DFT results

Crystal, Symmetry, Method, Result
C17H13NO, "P-1, No. 2", r²SCAN+rVV10, C 2p electron count per atom (filled states) 2.8; DOS-weighted average of E − E_VBM over occupied C 2p states -4.93 eV; H 1s electron count per atom (filled states) 0.7; DOS-weighted average of E − E_VBM over occupied H 1s states -6.07 eV; O 2p electron count per atom (filled states) 4.7; DOS-weighted average of E − E_VBM over occupied O 2p states -3.01 eV
Ba4Nb4O11, "Cmmm, No. 65", r²SCAN, elastic tensor component C11 340 GPa; elastic tensor component C12 87.0 GPa; elastic tensor component C13 113 GPa; elastic tensor component C22 232 GPa; elastic tensor component C23 83.9 GPa; elastic tensor component C33 338 GPa
Ca4InGeN2, "Amm2, No. 38", r²SCAN, bare Drude plasma energy 2.99 eV; minimum Drude plasma frequency over polarization directions 0.36 eV; lowest plasmon excitation energy 11.10 eV; solar absorptance αs (opaque) 53 %; VLT (10 nm film) 47 %; hyperbolic bandwidth 1.64 eV
Rb2SiF6, "P63mc, No. 186", r²SCAN, mh (∥ ab) 36 m_0
LaMgAg4In2, "R-3m, No. 166", r²SCAN, imaginary dielectric function ε2 (interband only) at 0.5 eV 85; imaginary dielectric function ε2 (interband only) at 0.75 eV 57; imaginary dielectric function ε2 (interband only) at 1 eV 28; imaginary dielectric function ε2 (interband only) at 1.25 eV 29; imaginary dielectric function ε2 (interband only) at 1.5 eV 20; imaginary dielectric function ε2 (interband only) at 2 eV 13
LiPSe2, Cc, r²SCAN shifted to the HSE06 gap, "refractive index at 589 nm in a direction 36° from the a axis 3.00; refractive index along the b axis at 589 nm 3.47; refractive index (589 nm, 14° from c) 4.01"
LuAgSn, "P-62m, No. 189", r²SCAN, mean net atomic charge of Lu from Bader analysis 1.58 e; mean net atomic charge of Ag from Bader analysis -0.55 e; mean net atomic charge of Sn from Bader analysis -1.03 e
Ni8Ge, I4/mmm, r²SCAN, G 90.3 GPa; Young's modulus E 237 GPa; Poisson's ratio (μ) 0.31; crystallographic density Dx 9.29 g/cc; bulk modulus (K) 211 GPa; A^U 0.91